Simulation summary

We ran MS-PBEl on LaY5As6 (C2/m) and found that its theoretical band gap E_g is 0.0 eV.
When a neutral Al vacancy (site 3 of 4) in Ga4Al4AsSb7 (P1, triclinic) (32-atom supercell, referenced to the pure elements) is calculated with PET-OMat-S+D3(BJ) (machine-learned potential), the ΔE_f is 2.0 eV.
When Ba4Mg2AsO5 (P1, triclinic) (intermediate defect pair) is calculated with r2SCAN+D4, the theoretical largest energy gap near the Fermi level is 1.476 eV and the theoretical E_LUMO − E_HOMO is 1.476 eV.
We ran PBEsol+DMFT on Cu substituting for Fe (next to 8 Fe) in D03 Fe3Ga (Fm-3m) (1 in 24) and found that its long-time d-shell moment in the paramagnet (maximum over sites) is 2.278 μB and its maximum instantaneous local moment of a d shell is 2.577 μB.